Q: What does HSE give for ZnLi2Si in F-43m?
A: The computed widest gap near the Fermi level is 0.564 eV and the computed gap between filled and empty levels is 0.564 eV.

Task: estimate the r²SCAN result for Zn_Si (5-fold site) in CaBe2Ge2-type Ir2YSi2 (doped with 25% zinc).
Answer: lattice constant a 4.182 Å, lattice constant c 9.735 Å, mean distance from the doped site to its 5 nearest neighbours 2.510 Å and change in volume per atom 2.478 %

Task: estimate the GGA-PBEsol result for a (010)-oriented Bi2AgO3F surface in P2_1/m (7.1 Å thick).
Answer: ionization potential 4.95 eV

Q: What does HSE give for the (11-20) surface of ScPdGa in P-6m2 (10.9 Å film) (remark: doubtful: it includes the strain energy of another functional's geometry)?
A: The surface energy is 1.62 J/m².

Task: estimate the sX-LDA result for the (11-20) surface of SrPb2Te3 in P-3m1 (6.9 Å film).
Answer: computed smallest direct gap 0.720 eV

Task: estimate the DFT-LDA result for a sheet of WMoSe2Te2 in C2/m (2 layers).
Answer: electron affinity 3.64 eV

Q: What does WC give for K substituting for La (14-fold site) in La4YCu5 in P4/mmm (25% K)?
A: The density of states within about 0.4 eV of the Fermi level is 0.933 states/eV per atom.

Q: What does SevenNet-0 (machine-learned potential) give for a (11-20)-oriented Sn4AuCo surface in R-3m (13.4 Å thick)?
A: The surface energy is 0.45 J/m².

Q: What does r²SCAN give for Bi_Ge in Y4SiGeS2 in I-4m2 (1 of 4 replaced)?
A: The density of states within about 0.4 eV of the Fermi level is 0.158 states/eV per atom.

Task: estimate the optB88-vdW result for the (100) surface of Hf2Nb3C2N3 in C2/m (9.2 Å film) (remark: doubtful: it includes the strain energy of another functional's geometry).
Answer: surface energy 3.88 J/m²

Q: What does GGA-PBEsol give for NiPtCo3Fe5 in P4mm?
A: The transverse speed of sound in a polycrystal is 2.762 km/s and the elastic Debye temperature is 409.3 K.

Q: What does HSE give for Lu2S3O in Cm?
A: The hole mass (harmonic mean over directions) is 0.980 m_e, the shear modulus (Hill average) is 33.82 GPa, the Young's modulus (Hill average) is 88.91 GPa, the energy of mixing from LuO2 and LuS2 in the C2/m structure is 110.3 meV/atom, the Poisson's ratio (Hill average) is 0.315 and the longitudinal speed of sound in a polycrystal is 4.420 km/s.

Task: estimate the PET-OMat-S (machine-learned potential) result for Co2GaSn3 in Fmm2.
Answer: elastic Debye temperature 316.6 K

Task: estimate the r2SCAN+D3(BJ) result for Ba_i^{0} in CdBa2Se2F2 in P-4m2 (supercell size: 28 atoms).
Answer: computed widest gap near the Fermi level 1.361 eV and computed gap between filled and empty levels 1.129 eV

Task: estimate the HISS result for a (11-20)-oriented Mg5CaAs4 surface in P-3m1 (6.4 Å thick).
Answer: computed smallest direct gap 1.513 eV

Task: estimate the SCAN+rVV10 result for Ti6CN3 in P21/m (remark: doubtful: it includes the strain energy of another functional's geometry).
Answer: energy of formation -1.48 eV per atom